Q: What does r²SCAN+rVV10 give for La6SbAs3P2 (C2/m)?
A: The calculated E_gap with SO coupling is 0.00 eV.

Q: What does HSE06 hybrid DFT give for InSbTe3 (P21/m)?
A: The calculated E_gap with SO coupling is 0.00 eV.